DFT results

formula  space group  system  method  dNN(C–S) at q = +2 [Å]  off-center displacement of C (charge state +2) [Å]  dNN(C–S) at q = +1 [Å]  off-center displacement of C (charge state +1) [Å]  dNN(C–S) at q = 0 [Å]  off-center displacement of C (charge state 0) [Å]
ordered GeSe0.25S0.75  P-1  C_Ge defect, ordered alloy, host site 2i (neighbors: 2 × S, 1 × Se, ⟨d⟩ = 2.47 Å)  HSE06 hybrid DFT  1.69  1.13  1.74  1.07  1.74  1.12